{"formula": "Hf3As2S3", "sg": "P-62m", "xc": "MACE-MPA-0 (machine-learned potential)", "G_H [GPa]": 32.75, "Young's modulus E in the Hill approximation [GPa]": 87.36, "stiffness matrix element C11 [GPa]": 185.4, "stiffness matrix element C12 [GPa]": 82.34, "stiffness matrix element C13 [GPa]": 37.44, "stiffness matrix element C33 [GPa]": 129.8}
{"formula": "AlB2P2As", "sg": "P3m1", "xc": "SevenNet-l3i5 (machine-learned potential)", "remark": "doubtful: it relaxed to a cell whose proportions differ from the given one's by over 8%", "G_H [GPa]": 45.00, "Young's modulus E in the Hill approximation [GPa]": 121.5, "stiffness matrix element C11 [GPa]": 199.2, "stiffness matrix element C12 [GPa]": 84.01, "stiffness matrix element C13 [GPa]": 105.4, "stiffness matrix element C33 [GPa]": 242.4}
{"formula": "In3GaSb3P", "sg": "Pm", "xc": "DFT (PBEsol)", "G_H [GPa]": 22.18, "Young's modulus E in the Hill approximation [GPa]": 57.70, "Γ-point frequency of the computational cell's topmost phonon branch [cm-1]": 282.9, "alloy formation enthalpy from the Amm2 parent compounds In3GaSb4 and In3GaP4 [meV/atom]": 40.00, "Poisson's ratio (Voigt–Reuss–Hill average)": 0.301, "Vickers hardness H_V from an empirical formula [GPa]": 3.349}
{"formula": "Ti6CN5", "sg": "C2/m", "xc": "SevenNet-0 (machine-learned potential)", "G_H [GPa]": 152.8, "Young's modulus E in the Hill approximation [GPa]": 388.0, "Poisson's ratio (Voigt–Reuss–Hill average)": 0.270, "polycrystalline longitudinal elastic wave velocity v_l [km s⁻¹]": 9.589, "speed of sound (shear waves, polycrystal) [km s⁻¹]": 5.382, "Θ_D (elastic) [K]": 836.4}
{"formula": "gallium scandium indium oxide GaScIn2O6", "sg": "R3", "xc": "MACE-MPA-0 (machine-learned potential)", "G_H [GPa]": 67.24, "Young's modulus E in the Hill approximation [GPa]": 176.8, "stiffness matrix element C11 [GPa]": 272.6, "stiffness matrix element C12 [GPa]": 133.3, "stiffness matrix element C13 [GPa]": 101.9, "stiffness matrix element C33 [GPa]": 226.0}
{"formula": "Na2ZnSnO4", "sg": "C2/m", "xc": "DFT (PBEsol)", "G_H [GPa]": 59.56, "Young's modulus E in the Hill approximation [GPa]": 151.1, "Poisson's ratio (Voigt–Reuss–Hill average)": 0.269, "polycrystalline longitudinal elastic wave velocity v_l [km s⁻¹]": 5.939, "speed of sound (shear waves, polycrystal) [km s⁻¹]": 3.340}
{"formula": "scandium indium nitride Sc4InN5", "sg": "I4/mmm", "xc": "DFT (PBEsol)", "G_H [GPa]": 143.6, "Young's modulus E in the Hill approximation [GPa]": 349.3, "stiffness matrix element C11 [GPa]": 416.0, "stiffness matrix element C12 [GPa]": 89.68, "stiffness matrix element C13 [GPa]": 116.5, "stiffness matrix element C33 [GPa]": 366.8}
{"formula": "scandium indium gallium nitride Sc3In2GaN6", "sg": "P2/m", "xc": "PET-MAD-S 1.6 (machine-learned potential)", "G_H [GPa]": 110.9, "Young's modulus E in the Hill approximation [GPa]": 281.7, "Γ-point frequency of the computational cell's topmost phonon branch [cm-1]": 662.2, "alloy formation enthalpy from the P2/m parent compounds ScInN2 and ScGaN2 [meV/atom]": 25.73, "Poisson's ratio (Voigt–Reuss–Hill average)": 0.270, "polycrystalline longitudinal elastic wave velocity v_l [km s⁻¹]": 7.484}
{"formula": "Na2Li2InVO6", "sg": "Cm", "xc": "PET-OMAD-S+D3(BJ) (machine-learned potential)", "G_H [GPa]": 12.69, "Young's modulus E in the Hill approximation [GPa]": 34.65, "Γ-point frequency of the computational cell's topmost phonon branch [cm-1]": 813.5, "Poisson's ratio (Voigt–Reuss–Hill average)": 0.366, "polycrystalline longitudinal elastic wave velocity v_l [km s⁻¹]": 4.303, "speed of sound (shear waves, polycrystal) [km s⁻¹]": 1.980}
{"formula": "Ga2TeSe", "sg": "P-3m1", "xc": "PET-OMAD-S+D3(BJ) (machine-learned potential)", "G_H [GPa]": 21.88, "Young's modulus E in the Hill approximation [GPa]": 54.68, "stiffness matrix element C11 [GPa]": 86.48, "stiffness matrix element C12 [GPa]": 25.44, "stiffness matrix element C13 [GPa]": 14.89, "stiffness matrix element C33 [GPa]": 54.74}
{"formula": "InAlPBi", "sg": "Cm", "xc": "PET-OMat-S+D3(BJ) (machine-learned potential)", "G_H [GPa]": 25.41, "Young's modulus E in the Hill approximation [GPa]": 65.32, "Poisson's ratio (Voigt–Reuss–Hill average)": 0.285, "polycrystalline longitudinal elastic wave velocity v_l [km s⁻¹]": 3.910, "speed of sound (shear waves, polycrystal) [km s⁻¹]": 2.144, "Θ_D (elastic) [K]": 232.5}
{"formula": "SnSiO4", "sg": "P2_1", "xc": "MACE-MPA-0+D3(BJ) (machine-learned potential)", "G_H [GPa]": 26.79, "Young's modulus E in the Hill approximation [GPa]": 61.32, "Poisson's ratio (Voigt–Reuss–Hill average)": 0.144, "polycrystalline longitudinal elastic wave velocity v_l [km s⁻¹]": 4.039, "speed of sound (shear waves, polycrystal) [km s⁻¹]": 2.604, "Θ_D (elastic) [K]": 346.9}
{"formula": "lithium gold aluminum arsenide Li2AuAlAs2", "sg": "R3m", "xc": "MACE-MPA-0 (machine-learned potential)", "G_H [GPa]": 21.21, "Young's modulus E in the Hill approximation [GPa]": 56.44, "stiffness matrix element C11 [GPa]": 90.07, "stiffness matrix element C12 [GPa]": 42.78, "stiffness matrix element C13 [GPa]": 39.06, "stiffness matrix element C33 [GPa]": 79.75}
{"formula": "fluorite-type AuGa2", "xc": "SevenNet-l3i5 (machine-learned potential)", "G_H [GPa]": 4.04, "Young's modulus E in the Hill approximation [GPa]": 11.88, "stiffness matrix element C11 [GPa]": 75.89, "stiffness matrix element C12 [GPa]": 65.70, "stiffness matrix element C44 [GPa]": 3.45, "Poisson's ratio (Voigt–Reuss–Hill average)": 0.471}
{"formula": "K2LiAs", "sg": "Cmcm", "xc": "DFT (PBE)", "G_H [GPa]": 8.73, "Young's modulus E in the Hill approximation [GPa]": 22.24}
{"formula": "W2GeSi3", "sg": "Amm2", "xc": "SevenNet-l3i5 (machine-learned potential)", "G_H [GPa]": 95.93, "Young's modulus E in the Hill approximation [GPa]": 251.7}
{"formula": "ZnHg3S2Te2", "sg": "P3m1", "xc": "SevenNet-0 (machine-learned potential)", "G_H [GPa]": 9.59, "Young's modulus E in the Hill approximation [GPa]": 26.63, "stiffness matrix element C11 [GPa]": 51.44, "stiffness matrix element C12 [GPa]": 33.62, "stiffness matrix element C13 [GPa]": 31.15, "stiffness matrix element C33 [GPa]": 66.00}
{"formula": "titanium palladium silicide TiPdSi2", "sg": "Pmn2_1", "xc": "MACE-MPA-0 (machine-learned potential)", "G_H [GPa]": 29.83, "Young's modulus E in the Hill approximation [GPa]": 83.58}
{"formula": "RhCo4", "sg": "Immm", "xc": "MACE-MPA-0 (machine-learned potential)", "G_H [GPa]": 105.8, "Young's modulus E in the Hill approximation [GPa]": 271.9, "Poisson's ratio (Voigt–Reuss–Hill average)": 0.284, "polycrystalline longitudinal elastic wave velocity v_l [km s⁻¹]": 6.067, "speed of sound (shear waves, polycrystal) [km s⁻¹]": 3.330, "Θ_D (elastic) [K]": 485.7}
{"formula": "Mg5Cd intermetallic", "sg": "P-62m", "xc": "PET-MAD-S 1.6 (machine-learned potential)", "G_H [GPa]": 20.65, "Young's modulus E in the Hill approximation [GPa]": 53.00, "Γ-point frequency of the computational cell's topmost phonon branch [cm-1]": 260.4, "mixing enthalpy (reference states: Cd and Mg, both in space group P63/mmc) [meV/atom]": -42.36, "Poisson's ratio (Voigt–Reuss–Hill average)": 0.283, "polycrystalline longitudinal elastic wave velocity v_l [km s⁻¹]": 4.804}
{"formula": "Sr4Te3S", "sg": "Pm-3m", "xc": "MACE-MPA-0 (machine-learned potential)", "G_H [GPa]": 22.54, "Young's modulus E in the Hill approximation [GPa]": 56.23, "Γ-point frequency of the computational cell's topmost phonon branch [cm-1]": 134.8, "alloy formation enthalpy from the Fm-3m parent compounds SrTe and SrS [meV/atom]": 65.63, "Poisson's ratio (Voigt–Reuss–Hill average)": 0.248, "polycrystalline longitudinal elastic wave velocity v_l [km s⁻¹]": 3.881}
{"formula": "rock-salt YN", "sg": "Fm-3m", "xc": "r2SCAN+rVV10", "G_H [GPa]": 130.7, "Young's modulus E in the Hill approximation [GPa]": 313.3, "stiffness matrix element C11 [GPa]": 345.7, "stiffness matrix element C12 [GPa]": 86.53, "stiffness matrix element C44 [GPa]": 131.5, "Poisson's ratio (Voigt–Reuss–Hill average)": 0.198}
{"formula": "In4Se3S", "sg": "Pm", "xc": "PET-MAD-S 1.6+D3(BJ) (machine-learned potential)", "G_H [GPa]": 20.83, "Young's modulus E in the Hill approximation [GPa]": 51.60, "Γ-point frequency of the computational cell's topmost phonon branch [cm-1]": 300.0, "alloy formation enthalpy from the Pnnm parent compounds InS and InSe [meV/atom]": 4.106, "Poisson's ratio (Voigt–Reuss–Hill average)": 0.239, "polycrystalline longitudinal elastic wave velocity v_l [km s⁻¹]": 3.223}
{"formula": "Zr5CN4", "sg": "C2/m", "xc": "PET-OMAD-S (machine-learned potential)", "G_H [GPa]": 138.8, "Young's modulus E in the Hill approximation [GPa]": 347.5, "Poisson's ratio (Voigt–Reuss–Hill average)": 0.252, "polycrystalline longitudinal elastic wave velocity v_l [km s⁻¹]": 7.587, "speed of sound (shear waves, polycrystal) [km s⁻¹]": 4.370, "Θ_D (elastic) [K]": 631.5}
{"formula": "CoCu2 intermetallic", "sg": "Fm-3m", "xc": "MACE-MPA-0 (machine-learned potential)", "G_H [GPa]": 4.11, "Young's modulus E in the Hill approximation [GPa]": 12.14, "stiffness matrix element C11 [GPa]": 94.52, "stiffness matrix element C12 [GPa]": 84.78, "stiffness matrix element C44 [GPa]": 3.67, "Poisson's ratio (Voigt–Reuss–Hill average)": 0.477}
{"formula": "RbWN2F", "sg": "P4/mmm", "xc": "PET-MAD-S 1.6 (machine-learned potential)", "G_H [GPa]": 114.3, "Young's modulus E in the Hill approximation [GPa]": 273.8, "stiffness matrix element C11 [GPa]": 467.5, "stiffness matrix element C12 [GPa]": 84.09, "stiffness matrix element C13 [GPa]": 38.42, "stiffness matrix element C33 [GPa]": 213.2}
{"formula": "Zn4SnGeSi2N8", "sg": "P1", "xc": "MACE-MPA-0 (machine-learned potential)", "G_H [GPa]": 88.76, "Young's modulus E in the Hill approximation [GPa]": 226.2, "Γ-point frequency of the computational cell's topmost phonon branch [cm-1]": 796.8, "alloy formation enthalpy from the Pc parent compounds Zn2GeSiN4 and Zn2SnSiN4 [meV/atom]": 9.540}
{"formula": "zinc cadmium telluride Zn3CdTe4", "sg": "P-43m", "xc": "PET-OMat-S (machine-learned potential)", "G_H [GPa]": 18.26, "Young's modulus E in the Hill approximation [GPa]": 47.70, "alloy formation enthalpy from the F-43m parent compounds CdTe and ZnTe [meV/atom]": 8.608, "Poisson's ratio (Voigt–Reuss–Hill average)": 0.306, "polycrystalline longitudinal elastic wave velocity v_l [km s⁻¹]": 3.463, "speed of sound (shear waves, polycrystal) [km s⁻¹]": 1.830}
{"formula": "Pb4Ga2NbVO12", "sg": "I4/mmm", "xc": "PET-OMat-S (machine-learned potential)", "G_H [GPa]": 74.47, "Young's modulus E in the Hill approximation [GPa]": 192.1, "Γ-point frequency of the computational cell's topmost phonon branch [cm-1]": 869.7}
{"formula": "Al2CO", "sg": "R3m", "xc": "DFT (PBEsol)", "G_H [GPa]": 60.86, "Young's modulus E in the Hill approximation [GPa]": 160.7, "stiffness matrix element C11 [GPa]": 278.3, "stiffness matrix element C12 [GPa]": 141.9, "stiffness matrix element C13 [GPa]": 72.24, "stiffness matrix element C33 [GPa]": 233.1}
{"formula": "W4MoN5", "sg": "Amm2", "xc": "PET-OMAD-S (machine-learned potential)", "G_H [GPa]": 116.5, "Young's modulus E in the Hill approximation [GPa]": 315.0, "Poisson's ratio (Voigt–Reuss–Hill average)": 0.351}
{"formula": "Ge9Sn2Si", "sg": "Cm", "xc": "GFN1-xTB (tight binding)", "G_H [GPa]": 30.46, "Young's modulus E in the Hill approximation [GPa]": 79.64, "Γ-point frequency of the computational cell's topmost phonon branch [cm-1]": 347.9, "alloy formation enthalpy from the Cm parent compounds Ge3Si and Ge3Sn [meV/atom]": -11.85, "Poisson's ratio (Voigt–Reuss–Hill average)": 0.307, "Vickers hardness H_V from an empirical formula [GPa]": 4.600}